[DFT-LDA] orthorhombic NbAu (#62): calculated band gap = 0.00 eV
[r²SCAN] tetragonal SrCaTe4 (#125), ε_[110] = +1.6%, uniaxial: calculated band gap = 0.37 eV
[GGA-PBEsol] MgPt5Al4 (P4/mmm): calculated band gap = 0.00 eV
[r²SCAN+D3(BJ)-ATM] In3Al2Ga2Sb2As5 (Cm): calculated band gap = 0.46 eV
[r²SCAN0] Sc2Se2Te (Immm), +1% biaxial strain in the (001) plane, other dimensions held: calculated band gap = 2.46 eV
[DFT-LDA] tetragonal CS2 (#136), at a pressure of 4.5 GPa: calculated band gap = 1.35 eV
[HSE] tetragonal Y2Co4Si3P (#99), collinear AFM, moments changing sign from one (001) plane to the next: calculated band gap = 0.00 eV
[HSE] trigonal AgBi2 (#164): calculated band gap = 0.00 eV; vs expt.: AgBi2 (phase not stated): band gap = 0 eV (a metal, no gap)